Calculated properties

Within LC-ωPBE-D3(BJ)/SMD//B3LYP-D4 with no outer waters, the aqueous conversion of [Co(NH3)3(H2O)3]²⁺ (octahedral, quartet) to [Co(NH3)3(H2O)3]²⁺ (octahedral, doublet) (remark: not checked against measurements) is found to have a change in standard Gibbs free energy at 25 °C of 23.2 kJ/mol.

Within ωB97M-V//ωB97X-D3(BJ), the gas-phase dissociation MgH(NMe2)⁺ → MgH + NMe2⁺ (remark: not checked against measurements; a ground state's spin is unsure; the ion is taken intact, though it has a lower isomer) is found to have a dissociation energy at 0 K of 4.52 eV.

Within scalar-relativistic r2SCAN, a pair of neutral Ge and Cd atoms in vacuum (μ < 0 if Cd is δ−, lowest-energy electronic solution found) is found to have a dipole moment at R = 0.3 Å of -1.43 D, a dipole moment at R = 0.4 Å of -1.89 D, a dipole moment at R = 0.45 Å of -1.75 D, a dipole moment at R = 0.5 Å of -1.02 D, a dipole moment at R = 0.6 Å of -1.66 D and a dipole moment at R = 0.7 Å of -1.86 D.

Cu_Si in sinoite (Si2N2O) (charge -1, spin 1, about C1 symmetry, nucleus: Si with 1 O at 1.59 Å and 3 N at 1.74 Å, 3.06 Å from the atom with the most spin) was studied in PBEsol on HSE06 geometries, where its Voronoi atomic spin population ρ equals 0.008 electrons.